DFT results

At the PBEsol level, monoclinic Ca4F6BrCl (space group #6) shows a mean high-frequency relative permittivity of 2.621.
At the HSE06 level, a (001) film of BaCl2 (about 9 Å thick, with F for the outermost Cl) shows a theoretical energy band gap of 6.0 eV.
At the LDA level, a sheet of 2H-WSSe (space group P63mc) (1 layer) (remark: doubtful) shows an EA of 3.6 eV.
According to r2SCAN+D3(BJ)-ATM, the neutral point defect V_Ga in rhombohedral GaAlS3 (space group #161) (40-atom simulation cell) has a maximum local spin moment of 0.210 Bohr magnetons.
At the PBE+D3 level, a neutral Sn vacancy in a sheet of SnO (36-atom cell) (remark: doubtful) shows a workfunction of 5.1 eV.
According to PET-OMat-S (machine-learned potential), a (100) slab of tetragonal TiCuAl4 (space group #129) (8.0-Å-thick slab) has a surface energy per unit area of 0.6 J m⁻².
According to optB86b-vdW, a freestanding sheet of 2H-TaS2 (number of layers: 2) has a theoretical energy band gap of 0.0 eV.
At the PBE level, cubic LaAu (space group #221) (remark: doubtful: it includes the strain energy of another functional's geometry) shows a formation energy from the elements of -0.7 eV/atom.
At the PBEsol level, a (11-20) slab of trigonal ordered In0.5Ga0.5P (space group #156) (6.0-Å-thick slab) shows a mean nearest-neighbour distance of 2.380 Å, a distance between the top and bottom atomic planes of the slab of 4.548 Å and a minimum distance between any two atoms of 2.303 Å.
According to r²SCAN, a neutral Te vacancy in NiTe2 (space group Pa-3) (24-atom cell, Te-rich) (remark: doubtful: it includes the strain energy of another functional's geometry) has a defect formation energy of 1.3 eV.
At the RPBE level, rhombohedral MgCdGe2O6 (space group #146) shows a conduction-band effective mass of 0.24 m₀.
At the PBEsol level, a (100) slab of tetragonal Sr2TiSnO6 (space group #87) (5.6-Å-thick slab) shows a mean nearest-neighbour distance of 2.002 Å, a distance between the top and bottom atomic planes of the slab of 4.747 Å and a minimum distance between any two atoms of 1.747 Å.